Simulation summary

Formula & Case & Method & Wiberg bond index of the Si–N bond to the leaving group & IAO charge on the central Si atom [e] & q$_{IAO}$(leaving N) [e] & Wiberg bond index of the forming Si–N bond \\
\hline
first saddle point on the pathway for aqueous-phase Si–N cleavage by NH$_3$ in a Si(NH$_2$)$_3$–NH$_2$ cluster representing silicon nitride & 3 further explicit waters, etchant at 1 mol/L, associative path; at this point: Si-N forms & ωB97M-V/SMD//B3LYP-D4 & 0.74 & 1.71 & -1.00 & 0.18 \\